Relaxed structures from a DFT study of Au on Co's site at the basal ⟨a⟩ edge dislocation in Co (P63/mmc)

They can include metastable forms and reference structures, such as a clean host or a free molecule. Learned potentials proposed many of the starting structures, and made any amorphous part.

The defect in the dipole's cell (AuCo743, net moment 1233.4 μB), relaxed in RPBE with the first 502 atoms held:
744
Lattice="39.1538 0 0 0.0682 24.4975 2.1788 0 0 8.7151" pbc="T T T"
Co 9.427 5.296 0.511
Co 12.111 5.293 0.528
Co 6.728 5.303 0.561
Co 14.832 5.261 0.603
Co 19.924 0.987 0.742
Co 17.309 1.12 0.718
Co 14.694 1.227 0.691
Co 6.795 1.272 0.68
Co 9.428 1.291 0.673
Co 12.07 1.279 0.676
Co 25.227 4.828 0.71
Co 22.678 4.904 0.705
Co 20.113 5.01 0.694
Co 17.511 5.135 0.667
Co 25.126 0.775 0.777
Co 22.529 0.862 0.76
Co 5.88 9.446 0.857
Co 10.704 9.447 0.927
Co 8.297 9.457 0.914
Co 13.114 9.45 0.887
Co 8.098 3.301 1.234
Co 10.758 3.294 1.22
Co 16.056 3.208 1.316
Co 13.414 3.287 1.257
Co 24.245 15.09 1.342
Co 23.881 2.838 1.432
Co 21.295 2.939 1.408
Co 18.688 3.068 1.37
Co 24.046 6.899 1.417
Co 21.556 6.989 1.432
Co 24.162 10.996 1.392
Co 21.711 11.099 1.433
Co 21.816 15.221 1.413
Co 19.091 7.109 1.463
Co 16.668 7.256 1.538
Co 19.27 11.233 1.478
Co 16.831 11.371 1.524
Co 19.377 15.364 1.459
Co 2.073 15.455 1.482
Co 4.541 15.55 1.504
Co 16.923 15.485 1.489
Co 7.018 15.61 1.521
Co 9.498 15.634 1.53
Co 11.977 15.621 1.527
Co 14.454 15.571 1.511
Co 7.053 11.51 1.598
Co 9.497 11.519 1.625
Co 11.937 11.513 1.614
Co 14.385 11.471 1.573
Co 7.105 7.394 1.748
Co 14.284 7.38 1.679
Co 9.499 7.357 1.81
Co 11.901 7.366 1.789
Co 29.078 17.145 2.542
Co 26.68 17.123 2.584
Co 31.478 17.118 2.581
Co 8.084 5.301 2.708
Co 10.768 5.293 2.689
Co 13.466 5.29 2.739
Co 26.629 12.991 2.748
Co 24.3 17.139 2.715
Co 33.857 17.119 2.71
Co 16.184 5.202 2.819
Co 24.104 8.946 2.848
Co 24.179 13.047 2.793
Co 21.736 13.16 2.842
Co 21.909 17.282 2.842
Co 36.248 17.255 2.838
Co 23.828 0.813 2.948
Co 21.228 0.921 2.93
Co 18.617 1.054 2.909
Co 5.487 1.244 2.867
Co 16.001 1.18 2.883
Co 8.109 1.286 2.854
Co 10.75 1.288 2.852
Co 13.384 1.26 2.861
Co 23.953 4.862 2.887
Co 21.398 4.954 2.88
Co 18.818 5.07 2.862
Co 21.639 9.041 2.872
Co 19.189 9.169 2.905
Co 19.297 13.301 2.887
Co 16.854 13.429 2.932
Co 19.474 17.422 2.902
Co 38.682 17.392 2.898
Co 2 17.507 2.923
Co 17 17.535 2.927
Co 4.494 17.596 2.936
Co 14.507 17.618 2.94
Co 6.996 17.656 2.944
Co 9.501 17.681 2.947
Co 12.005 17.668 2.946
Co 1.774 21.559 2.94
Co 17.234 21.588 2.938
Co 4.356 21.657 2.92
Co 6.929 21.723 2.91
Co 12.077 21.736 2.91
Co 14.652 21.68 2.919
Co 9.502 21.751 2.907
Co 26.424 0.747 2.964
Co 16.754 9.315 2.956
Co 14.325 9.43 3.032
Co 4.591 13.5 2.958
Co 14.402 13.522 2.971
Co 7.047 13.562 2.987
Co 9.499 13.581 2.998
Co 11.949 13.57 2.994
Co 22.46 21.324 3.022
Co 35.703 21.3 3.024
Co 38.328 21.434 2.974
Co 19.834 21.465 2.972
Co 9.501 9.449 3.107
Co 7.091 9.462 3.068
Co 11.908 9.45 3.091
Co 25.101 21.222 3.082
Co 27.752 21.205 3.129
Co 30.413 21.201 3.13
Co 33.064 21.208 3.083
Co 6.774 3.299 3.437
Co 9.428 3.297 3.399
Co 12.088 3.293 3.412
Co 27.871 15.05 3.433
Co 17.375 3.14 3.523
Co 14.736 3.26 3.465
Co 25.459 15.054 3.483
Co 25.169 2.801 3.617
Co 22.59 2.884 3.6
Co 19.995 3.001 3.57
Co 22.799 6.94 3.602
Co 20.319 7.046 3.622
Co 22.936 11.042 3.591
Co 25.389 10.961 3.555
Co 20.49 11.164 3.634
Co 23.031 15.149 3.56
Co 20.598 15.294 3.617
Co 3.142 19.59 3.646
Co 15.861 19.616 3.647
Co 5.689 19.667 3.643
Co 8.231 19.712 3.642
Co 10.772 19.718 3.642
Co 13.314 19.685 3.644
Co 21.213 23.411 3.63
Co 18.601 23.545 3.607
Co 3.012 23.633 3.595
Co 5.606 23.722 3.579
Co 13.402 23.739 3.573
Co 15.998 23.662 3.589
Co 8.2 23.768 3.565
Co 10.802 23.773 3.561
Co 17.873 7.18 3.671
Co 18.051 11.304 3.68
Co 15.61 11.429 3.727
Co 18.152 15.428 3.654
Co 3.305 15.506 3.672
Co 15.69 15.533 3.68
Co 5.779 15.585 3.692
Co 8.258 15.627 3.706
Co 10.738 15.632 3.709
Co 13.216 15.601 3.699
Co 34.491 19.244 3.732
Co 23.664 19.266 3.73
Co 21.01 19.397 3.677
Co 37.147 19.369 3.677
Co 0.583 19.487 3.654
Co 18.421 19.517 3.656
Co 26.449 23.228 3.676
Co 29.087 23.209 3.681
Co 23.829 23.294 3.657
Co 15.473 7.331 3.782
Co 5.828 11.487 3.755
Co 8.277 11.519 3.794
Co 10.717 11.517 3.803
Co 13.16 11.499 3.775
Co 26.388 19.205 3.81
Co 29.078 19.205 3.846
Co 31.767 19.197 3.812
Co 13.095 7.382 3.925
Co 8.299 7.373 3.97
Co 10.701 7.354 3.988
Co 27.876 17.14 4.731
Co 30.28 17.137 4.73
Co 25.489 17.111 4.819
Co 32.668 17.101 4.815
Co 6.728 5.302 4.919
Co 9.427 5.296 4.868
Co 12.111 5.294 4.886
Co 25.404 13.011 4.948
Co 14.694 1.227 5.049
Co 6.795 1.272 5.037
Co 9.428 1.291 5.031
Co 12.07 1.279 5.034
Co 17.511 5.135 5.024
Co 14.831 5.261 4.96
Co 25.342 8.911 5.017
Co 22.87 8.989 5.038
Co 22.956 13.097 4.997
Co 20.517 13.23 5.044
Co 23.109 17.205 4.966
Co 35.048 17.182 4.961
Co 25.126 0.775 5.135
Co 22.529 0.862 5.118
Co 19.924 0.987 5.099
Co 17.309 1.12 5.075
Co 25.227 4.828 5.067
Co 22.678 4.904 5.063
Co 20.113 5.01 5.052
Co 20.412 9.102 5.065
Co 17.97 9.241 5.106
Co 18.077 13.368 5.088
Co 15.628 13.481 5.131
Co 37.459 17.326 5.054
Co 20.697 17.355 5.057
Co 0.76 17.452 5.092
Co 18.241 17.482 5.096
Co 3.245 17.555 5.109
Co 5.744 17.63 5.119
Co 13.257 17.647 5.123
Co 15.755 17.58 5.113
Co 8.248 17.673 5.125
Co 10.753 17.679 5.126
Co 0.477 21.499 5.134
Co 18.531 21.53 5.132
Co 3.067 21.612 5.108
Co 15.941 21.639 5.106
Co 5.642 21.695 5.093
Co 8.215 21.742 5.087
Co 10.789 21.749 5.087
Co 13.364 21.713 5.092
Co 5.88 9.446 5.214
Co 15.539 9.382 5.171
Co 13.114 9.45 5.245
Co 5.819 13.536 5.153
Co 8.274 13.576 5.174
Co 10.724 13.579 5.176
Co 13.175 13.552 5.164
Co 34.384 21.243 5.232
Co 23.78 21.263 5.231
Co 21.144 21.395 5.174
Co 37.018 21.367 5.176
Co 10.704 9.447 5.285
Co 8.297 9.457 5.272
Co 26.425 21.207 5.288
Co 29.083 21.204 5.315
Co 31.741 21.198 5.289
Co 8.099 3.301 5.591
Co 10.759 3.294 5.577
Co 13.414 3.287 5.615
Co 26.667 15.046 5.632
Co 29.075 15.052 5.604
Co 18.688 3.068 5.727
Co 16.056 3.208 5.674
Co 24.162 10.996 5.749
Co 24.245 15.089 5.7
Co 6.902 23.75 5.75
Co 9.5 23.775 5.739
Co 12.103 23.761 5.744
Co 23.881 2.838 5.789
Co 21.295 2.939 5.766
Co 24.046 6.899 5.774
Co 21.556 6.989 5.789
Co 19.091 7.109 5.82
Co 21.711 11.099 5.791
Co 19.27 11.233 5.835
Co 21.816 15.221 5.771
Co 19.377 15.364 5.816
Co 2.073 15.455 5.839
Co 16.923 15.485 5.847
Co 38.447 19.429 5.842
Co 1.865 19.542 5.828
Co 19.71 19.459 5.843
Co 4.416 19.633 5.823
Co 17.138 19.57 5.829
Co 6.96 19.694 5.821
Co 9.501 19.72 5.82
Co 12.043 19.706 5.822
Co 14.587 19.655 5.824
Co 22.522 23.348 5.822
Co 25.137 23.254 5.847
Co 19.906 23.478 5.797
Co 17.298 23.608 5.777
Co 4.309 23.683 5.766
Co 14.7 23.706 5.76
Co 16.668 7.256 5.895
Co 16.831 11.371 5.882
Co 14.385 11.471 5.93
Co 4.541 15.55 5.861
Co 7.018 15.61 5.879
Co 9.498 15.634 5.888
Co 11.977 15.621 5.884
Co 14.454 15.571 5.869
Co 22.325 19.331 5.877
Co 35.831 19.305 5.878
Co 27.766 23.214 5.859
Co 14.284 7.38 6.036
Co 7.053 11.51 5.956
Co 9.497 11.519 5.982
Co 11.937 11.513 5.972
Co 25.026 19.218 5.951
Co 27.737 19.205 6.015
Co 30.42 19.202 6.016
Co 33.129 19.204 5.953
Co 7.105 7.393 6.106
Co 11.901 7.366 6.147
Co 9.498 7.357 6.167
Co 26.68 17.123 6.941
Co 29.078 17.146 6.9
Co 31.477 17.117 6.939
Co 10.768 5.293 7.047
Co 8.084 5.301 7.065
Co 13.467 5.29 7.097
Co 26.629 12.991 7.106
Co 24.3 17.137 7.073
Co 33.857 17.12 7.067
Co 5.487 1.244 7.225
Co 16.001 1.18 7.24
Co 8.109 1.286 7.211
Co 10.75 1.288 7.21
Co 13.385 1.26 7.218
Co 23.953 4.862 7.244
Co 21.398 4.954 7.237
Co 18.818 5.07 7.22
Co 16.184 5.202 7.176
Co 24.104 8.946 7.205
Co 21.639 9.041 7.229
Co 24.179 13.047 7.151
Co 21.736 13.16 7.199
Co 19.297 13.3 7.245
Co 21.909 17.282 7.2
Co 36.248 17.255 7.195
Co 26.424 0.747 7.322
Co 23.828 0.813 7.305
Co 21.228 0.921 7.288
Co 18.617 1.054 7.266
Co 19.189 9.169 7.262
Co 16.754 9.314 7.314
Co 16.854 13.429 7.289
Co 4.591 13.5 7.315
Co 14.402 13.522 7.328
Co 7.047 13.562 7.345
Co 19.474 17.422 7.259
Co 38.682 17.392 7.256
Co 2 17.507 7.28
Co 17.001 17.535 7.285
Co 4.494 17.596 7.293
Co 14.507 17.618 7.297
Co 6.996 17.656 7.302
Co 9.501 17.681 7.305
Co 12.005 17.668 7.304
Co 38.328 21.434 7.332
Co 19.834 21.465 7.33
Co 1.774 21.558 7.298
Co 17.234 21.588 7.296
Co 4.356 21.658 7.278
Co 6.929 21.723 7.268
Co 12.077 21.736 7.267
Co 14.652 21.68 7.276
Co 9.502 21.751 7.265
Co 14.325 9.43 7.389
Co 7.091 9.461 7.426
Co 11.908 9.45 7.449
Co 9.499 13.581 7.356
Co 11.949 13.57 7.351
Co 25.101 21.222 7.439
Co 33.064 21.208 7.441
Co 22.461 21.324 7.38
Co 35.703 21.3 7.382
Co 9.501 9.449 7.464
Co 27.753 21.205 7.486
Co 30.413 21.201 7.487
Co 6.773 3.299 7.794
Co 9.428 3.296 7.756
Co 12.088 3.293 7.769
Co 14.736 3.26 7.823
Co 25.459 15.055 7.841
Co 27.871 15.051 7.79
Co 19.995 3.001 7.927
Co 17.375 3.14 7.881
Co 22.936 11.042 7.948
Co 25.389 10.961 7.912
Co 23.031 15.149 7.917
Co 5.605 23.722 7.937
Co 13.402 23.739 7.93
Co 15.998 23.662 7.947
Co 8.2 23.768 7.922
Co 10.802 23.773 7.919
Co 25.169 2.801 7.975
Co 22.59 2.884 7.958
Co 22.799 6.94 7.959
Co 20.319 7.046 7.98
Co 17.873 7.18 8.028
Co 20.49 11.164 7.992
Co 18.051 11.304 8.037
Co 20.598 15.294 7.975
Co 18.152 15.428 8.011
Co 3.305 15.506 8.03
Co 15.69 15.532 8.037
Co 5.779 15.585 8.049
Co 21.01 19.397 8.035
Co 37.147 19.368 8.035
Co 0.583 19.487 8.012
Co 18.421 19.517 8.013
Co 3.142 19.59 8.003
Co 15.861 19.616 8.005
Co 5.689 19.667 8
Co 8.231 19.712 7.999
Co 10.772 19.718 8
Co 13.314 19.685 8.001
Co 26.449 23.228 8.033
Co 29.087 23.209 8.039
Co 23.829 23.294 8.014
Co 21.214 23.411 7.987
Co 18.601 23.545 7.965
Co 3.012 23.633 7.953
Co 15.473 7.33 8.139
Co 15.61 11.429 8.085
Co 5.828 11.487 8.112
Co 13.16 11.5 8.132
Co 8.258 15.627 8.063
Co 10.738 15.632 8.067
Co 13.216 15.601 8.056
Co 34.491 19.245 8.09
Co 23.664 19.265 8.088
Co 8.276 11.519 8.152
Co 10.717 11.517 8.16
Co 26.389 19.205 8.168
Co 29.079 19.205 8.204
Co 31.768 19.196 8.169
Co 8.298 7.372 8.327
Co 10.701 7.354 8.346
Co 13.095 7.382 8.282
Co 27.876 17.14 9.089
Co 30.281 17.137 9.088
Co 25.489 17.112 9.176
Co 32.668 17.101 9.172
Co 25.404 13.012 9.306
Co 23.109 17.205 9.323
Co 35.048 17.182 9.318
Co 25.342 8.911 9.374
Co 22.87 8.989 9.395
Co 20.412 9.102 9.423
Co 22.956 13.097 9.354
Co 20.517 13.23 9.401
Co 18.077 13.368 9.446
Co 37.459 17.326 9.411
Co 20.697 17.355 9.415
Co 0.76 17.452 9.449
Co 5.642 21.695 9.45
Co 8.215 21.742 9.444
Co 10.789 21.749 9.444
Co 13.364 21.713 9.449
Co 17.97 9.241 9.464
Co 15.539 9.382 9.529
Co 5.819 13.536 9.511
Co 15.628 13.481 9.489
Co 8.274 13.576 9.531
Co 10.724 13.579 9.534
Co 13.175 13.551 9.521
Co 18.241 17.482 9.453
Co 3.245 17.555 9.466
Co 5.744 17.63 9.477
Co 13.257 17.647 9.48
Co 15.755 17.58 9.471
Co 8.248 17.673 9.482
Co 10.753 17.679 9.484
Co 21.144 21.395 9.532
Co 37.018 21.367 9.533
Co 0.477 21.499 9.492
Co 18.531 21.53 9.49
Co 3.066 21.612 9.465
Co 15.941 21.639 9.463
Co 26.425 21.207 9.645
Co 31.741 21.198 9.647
Co 34.384 21.243 9.589
Co 23.78 21.263 9.588
Co 29.083 21.204 9.672
Co 26.667 15.047 9.99
Co 29.075 15.052 9.961
Co 17.298 23.608 10.134
Co 4.309 23.683 10.124
Co 6.902 23.75 10.108
Co 14.7 23.706 10.117
Co 9.5 23.776 10.097
Co 12.103 23.761 10.102
Co 22.325 19.33 10.234
Co 35.831 19.305 10.236
Co 38.447 19.429 10.2
Co 1.865 19.542 10.185
Co 19.71 19.459 10.2
Co 4.416 19.632 10.18
Co 17.138 19.57 10.187
Co 6.96 19.694 10.178
Co 9.501 19.72 10.178
Co 12.043 19.706 10.179
Co 14.587 19.655 10.181
Co 27.766 23.214 10.216
Co 22.522 23.348 10.18
Co 25.137 23.254 10.204
Co 19.906 23.478 10.154
Co 25.026 19.219 10.308
Co 33.129 19.204 10.31
Co 27.738 19.205 10.373
Co 30.42 19.201 10.373
Co 4.017 5.224 0.643
Co 38.119 0.946 0.749
Co 1.572 1.082 0.726
Co 4.183 1.201 0.7
Co 27.763 4.784 0.712
Co 30.301 4.779 0.713
Co 32.839 4.813 0.721
Co 37.966 4.98 0.713
Co 1.387 5.098 0.687
Co 27.722 0.729 0.791
Co 30.324 0.723 0.793
Co 32.92 0.751 0.783
Co 35.516 0.833 0.769
Co 35.399 4.821 0.766
Co 2.82 3.165 1.347
Co 5.455 3.277 1.289
Co 29.027 2.746 1.448
Co 26.454 2.772 1.444
Co 31.599 2.76 1.448
Co 34.169 2.812 1.444
Co 36.766 2.903 1.427
Co 0.204 3.027 1.394
Co 26.54 6.841 1.411
Co 29.038 6.818 1.409
Co 31.534 6.833 1.412
Co 39.056 7.077 1.449
Co 26.613 10.938 1.365
Co 29.062 10.92 1.356
Co 31.512 10.933 1.364
Co 33.964 10.991 1.395
Co 36.431 11.084 1.431
Co 36.336 15.198 1.408
Co 34.024 6.882 1.489
Co 36.586 6.966 1.496
Co 2.339 7.208 1.495
Co 38.876 11.203 1.465
Co 2.163 11.334 1.507
Co 38.775 15.335 1.453
Co 4.733 7.352 1.607
Co 4.604 11.449 1.552
Co 29.069 12.982 2.728
Co 31.511 12.986 2.746
Co 2.693 5.162 2.848
Co 5.368 5.279 2.782
Co 26.577 8.888 2.83
Co 29.053 8.866 2.823
Co 31.531 8.883 2.829
Co 33.962 13.038 2.795
Co 36.409 13.142 2.841
Co 36.815 0.889 2.94
Co 0.268 1.016 2.916
Co 2.877 1.146 2.892
Co 26.495 4.801 2.889
Co 29.032 4.777 2.891
Co 31.571 4.792 2.892
Co 34.115 4.839 2.91
Co 36.681 4.925 2.906
Co 0.094 5.038 2.876
Co 34.011 8.941 2.862
Co 36.495 9.027 2.883
Co 38.953 9.138 2.893
Co 2.24 9.271 2.932
Co 38.85 13.27 2.879
Co 2.14 13.397 2.918
Co 29.023 0.722 2.973
Co 31.622 0.735 2.967
Co 34.218 0.789 2.956
Co 4.669 9.404 2.996
Co 30.277 15.048 3.432
Co 4.136 3.23 3.498
Co 27.839 10.925 3.537
Co 30.286 10.922 3.536
Co 32.689 15.046 3.48
Co 30.313 2.749 3.627
Co 27.741 2.754 3.626
Co 32.884 2.781 3.623
Co 35.465 2.855 3.611
Co 38.059 2.963 3.588
Co 1.509 3.097 3.551
Co 27.789 6.824 3.587
Co 30.287 6.821 3.586
Co 25.291 6.865 3.591
Co 32.783 6.855 3.595
Co 35.309 6.923 3.611
Co 37.822 7.021 3.616
Co 1.124 7.141 3.643
Co 32.739 10.957 3.554
Co 35.2 11.031 3.587
Co 37.655 11.142 3.625
Co 35.119 15.13 3.554
Co 37.554 15.267 3.612
Co 0.846 15.397 3.647
Co 36.956 23.38 3.636
Co 0.413 23.508 3.614
Co 3.541 7.281 3.719
Co 0.943 11.268 3.664
Co 3.382 11.397 3.708
Co 31.723 23.215 3.678
Co 34.342 23.272 3.661
Co 5.921 7.396 3.86
Co 27.849 12.984 4.912
Co 30.288 12.981 4.911
Co 32.733 13.006 4.946
Co 1.389 5.099 5.044
Co 4.018 5.225 4.999
Co 27.814 8.873 5.003
Co 30.289 8.871 5.003
Co 32.764 8.911 5.014
Co 35.254 8.977 5.035
Co 35.186 13.086 4.995
Co 37.63 13.206 5.038
Co 27.722 0.729 5.149
Co 30.322 0.724 5.149
Co 32.918 0.754 5.139
Co 35.517 0.83 5.125
Co 38.121 0.95 5.106
Co 1.573 1.083 5.082
Co 4.183 1.2 5.057
Co 27.763 4.784 5.069
Co 30.299 4.778 5.07
Co 32.833 4.808 5.068
Co 35.396 4.881 5.072
Co 37.971 4.976 5.059
Co 37.732 9.084 5.056
Co 1.023 9.204 5.089
Co 3.455 9.342 5.139
Co 0.918 13.335 5.077
Co 3.365 13.453 5.117
Co 5.454 3.277 5.646
Co 31.481 15.041 5.63
Co 2.821 3.165 5.705
Co 34.008 6.884 5.726
Co 36.606 6.971 5.732
Co 26.613 10.938 5.722
Co 29.061 10.921 5.714
Co 31.511 10.937 5.721
Co 33.969 10.991 5.742
Co 33.903 15.076 5.695
Co 29.026 2.745 5.806
Co 26.454 2.772 5.801
Co 31.598 2.757 5.805
Co 34.174 2.81 5.788
Co 36.761 2.903 5.772
Co 0.205 3.026 5.751
Co 26.54 6.84 5.767
Co 29.035 6.818 5.765
Co 31.526 6.833 5.765
Co 39.063 7.077 5.802
Co 36.428 11.084 5.779
Co 38.877 11.206 5.823
Co 36.335 15.197 5.765
Co 38.775 15.333 5.81
Co 33.035 23.237 5.85
Co 35.649 23.32 5.826
Co 38.263 23.444 5.803
Co 1.714 23.572 5.783
Co 2.341 7.209 5.852
Co 2.163 11.335 5.864
Co 4.604 11.45 5.91
Co 30.407 23.207 5.86
Co 4.733 7.352 5.963
Co 5.368 5.28 7.14
Co 29.069 12.983 7.086
Co 31.509 12.989 7.103
Co 33.959 13.04 7.148
Co 2.878 1.145 7.249
Co 26.493 4.801 7.247
Co 29.028 4.776 7.248
Co 31.558 4.785 7.25
Co 34.073 4.776 7.231
Co 36.726 4.871 7.228
Co 0.106 5.034 7.235
Co 2.697 5.162 7.205
Co 26.576 8.888 7.187
Co 29.049 8.867 7.18
Co 31.52 8.888 7.188
Co 33.981 8.997 7.185
Co 36.518 9.086 7.211
Co 36.41 13.143 7.195
Co 38.851 13.271 7.237
Co 29.022 0.721 7.33
Co 31.62 0.731 7.323
Co 34.215 0.788 7.31
Co 36.819 0.888 7.293
Co 0.271 1.014 7.272
Co 38.963 9.144 7.252
Co 2.244 9.272 7.29
Co 2.14 13.398 7.276
Co 4.67 9.405 7.354
Co 30.277 15.049 7.789
Co 32.689 15.045 7.838
Co 38.064 2.96 7.949
Co 1.512 3.094 7.909
Co 4.137 3.229 7.856
Co 27.783 6.824 7.945
Co 30.274 6.82 7.945
Co 25.29 6.865 7.949
Co 32.725 6.852 7.941
Co 27.838 10.925 7.895
Co 30.283 10.925 7.894
Co 32.734 10.96 7.914
Co 35.198 11.051 7.946
Co 35.119 15.128 7.912
Co 30.31 2.746 7.985
Co 27.74 2.753 7.984
Co 32.879 2.777 7.985
Co 35.467 2.841 7.967
Au 35.308 6.915 7.963
Co 37.881 7.019 7.965
Co 1.138 7.14 8.003
Co 37.657 11.142 7.985
Co 0.945 11.27 8.022
Co 37.554 15.267 7.969
Co 0.846 15.397 8.005
Co 31.724 23.216 8.035
Co 34.342 23.272 8.018
Co 36.956 23.38 7.992
Co 0.413 23.509 7.971
Co 3.548 7.281 8.078
Co 3.383 11.398 8.066
Co 5.922 7.397 8.218
Co 27.849 12.984 9.27
Co 30.289 12.982 9.269
Co 32.735 13.01 9.304
Co 27.815 8.872 9.361
Co 30.292 8.87 9.361
Co 32.771 8.903 9.379
Co 35.255 9.041 9.438
Co 37.729 9.077 9.422
Co 1.022 9.203 9.447
Co 35.187 13.085 9.355
Co 37.629 13.209 9.397
Co 0.917 13.335 9.435
Co 3.455 9.341 9.497
Co 3.365 13.453 9.475
Co 31.481 15.042 9.988
Co 33.903 15.075 10.053
Co 1.715 23.572 10.141
Co 30.407 23.207 10.218
Co 33.034 23.236 10.208
Co 35.649 23.323 10.185
Co 38.263 23.443 10.161
